Computed values

V_O near the SiO$_2$/polar-face 4H-SiC interface (model 3), in a-SiO$_2$ 1.1 Å from interface 1, the Si-face 4H-SiC(0001)/a-SiO$_2$ interface, site bound to 2 Si by HSE06 (remark: one site in one model) → total spin moment in charge state 0 0.00 Bohr magnetons, smallest Si-Si interatomic distance across the vacant site (charge state 0) 2.74 angstrom
NbC (space group Fm$\bar{3}$m, No. 225), C-site Bi (Bi$_\text{C}$) by RPBE on r²SCAN geometries (remark: not checked against measurements; the ideal crystal is unstable in this method) → Bi impurity formation energy, referenced to bulk Bi and diamond 8.79 eV
Ge(100)-(2×1) surface with all dimers doubly occupied by H (one per dimer atom), recoil ejection of GeH from the surface, T = 0 K, supercell area 1.28 nm², one trajectory following a 8.04 eV outward normal recoil of the whole GeH species, with its Ge atom 1.45 Å deeper than the topmost atom and 3 Ge–Ge bonds to the surface by r²SCAN molecular dynamics → atomic-sphere magnetic moment of the GeH group at t = 121.57 fs 0.18 Bohr magnetons, atomic-sphere magnetic moment of the GeH group at t = 149.39 fs 0.27 Bohr magnetons, atomic-sphere magnetic moment of the GeH group at t = 181.88 fs 0.30 Bohr magnetons
Si(SiH$_3$)$_2$(OH)-H cluster (silicon model) with its Si-H bond oxidized by H$_2$O$_2$ and F⁻ in aqueous solution, microsolvated by 3 additional waters, 1 M etchant with its components preassociated, oxidation via a stepwise route by LC-ωPBE-D3(BJ)/SMD//B3LYP-D4 (remark: this method missed its lab check; the change with temperature is unreliable) → log10 of the reaction rate per bond in 1/s from the Eyring equation at 80 °C with the preassociated etchant complex at 1 M -5.7
Al(111) surface, no adsorbates or surface termination groups, reaction CoCp(CO)2 → Co(C5H5)(CO)* + CO* (dissociative adsorption), 1.10 nm² slab cell by transition-state theory on r²SCAN+rVV10 (remark: this method missed its lab check on barriers; a higher saddle may lie on the way) → log10 of the number of barrier crossings per second per free site from the gas at 1 Torr, 300 °C 2.0, log10 of the number of barrier crossings per second per free site from the gas at 1 Torr, 400 °C 1.7, log₁₀ of the first-order rate constant for reaction from the adsorbed state, in s⁻¹, at 100 °C -1.6, log₁₀ of the first-order rate constant for reaction from the adsorbed state, in s⁻¹, at 200 °C 1.4, log₁₀ of the first-order rate constant for reaction from the adsorbed state, in s⁻¹, at 300 °C 3.4, log₁₀ of the first-order rate constant for reaction from the adsorbed state, in s⁻¹, at 400 °C 4.9
bare TiN(100), one impact of a neutral 5 eV O atom, incident along the normal, on a line that passes 1.08 Å from N at the top and 1.12 Å from Ti 0.2 Å below the top, slab at 0 K, at the moment of the greatest force on the projectile by r²SCAN molecular dynamics (remark: one trajectory, not a mean) → net force on the projectile 29.5 eV/Å, distance between the projectile and the nearest Ti atom 1.36 angstrom, depth of the impinging particle referenced to the topmost atom of the host (positive downwards) -0.85 angstrom
gallium zinc oxide (amorphous, 1 Ga per 2 Zn), Zn atom (bonded to 4 O; 3.72 Å from the defect) at an O vacancy with one H 2.8 Å away (charge -1; as H on metal; the missing O was bonded to 3 Ga; the metals nearest to the vacant site are Ga at 1.5 Å, Ga at 1.6 Å, Ga at 2.5 Å, Zn at 3.3 Å and Zn at 3.7 Å) by LAK on r²SCAN geometries (remark: such values missed their lab check; a learned potential made the glass; metals trap two of the electrons, and in HSE06 such forms are almost never as stable as charge +1) → C_Q (e²qQ/h) of ⁶⁷Zn 21.3 MHz
4H-SiC (space group P6$_3$mc, No. 186), Ru in an interstitial position (Ru$_\text{i}$), overall spin moment 1 μB when the defect charge is -1, 0 μB when it is -2 by r2SCAN (remark: the carrier changes its orbital on the way; such barriers missed their lab check, and real ones can be far lower) → classical barrier to electron trapping by the defect in charge state -1, from configuration-coordinate curves 0.00 eV, Marcus barrier for electron capture in charge state -1 0.00 eV, Marcus barrier for hole capture in charge state -2 1.20 eV
gas-phase dissociative ionization e⁻ + Ni(OH)(dmap) → Ni(OH) + dmap⁺ (rearranged) + 2 e⁻, dmap: 1-dimethylamino-2-propoxo by ωB97M-V//ωB97X-D3(BJ) (remark: not checked against measurements) → thermochemical reaction threshold ΔE(0 K) 8.74 eV
a-InGaZnO (In:Ga:Zn = 2:3:1), O atom (bonded to 1 In and 2 Ga; 3.56 Å from the defect) at an O vacancy holding one H (charge +1; as H on metal; the missing O was bonded to 1 In and 2 Ga; nearest metals Ga at 1.8 Å, In at 2.2 Å, Ga at 2.5 Å, Ga at 3.4 Å and Ga at 3.8 Å) by r2SCAN (remark: not checked against measurements; a learned potential made the glass; without the cell's charged background, about 0.2 eV higher per unit of positive charge; with the core hole its sign may differ) → O 1s BE shift (initial state only) vs. mean O BE of the defect-free film -0.39 eV, initial-state O 1s core-level binding energy shift relative to the same atom in the defect-free structure -0.16 eV
wurtzite AlN co-doped with Mg (8.33% of cation sites) and Hf (8.33% of cation sites), (0001) film, equibiaxial strain -3%, one SQS realization (Al$_{40}$Mg$_4$Hf$_4$N$_{48}$), lowest unconstrained path found for polarization switching in 48 f.u. by PBEsol (remark: not checked against measurements) → ΔE$_{sw}$ (switching barrier) 92.1 meV per formula unit
O interstitial near the amorphous HfO$_2$/monolayer WS$_2$ interface, 0.3 Å into the monolayer WS2 from interface 1, bonded to 3 Hf at charge +1, bonded to 3 Hf at charge -2 by HSE06+D3(BJ) (remark: one site in one model; the defect moves or rebonds away from this site; its depth differs with its charge; this method missed its lab check) → isotropic hyperfine coupling constant A$_{iso}$ of the 17O nucleus with the most spin density, charge state +1 -52.8 MHz